Calculated properties

Formula & Symmetry & Theory & Incompressibility [GPa] \\
\hline
RhSc6N4 & No. 139 & r2SCAN meta-GGA & 169 \\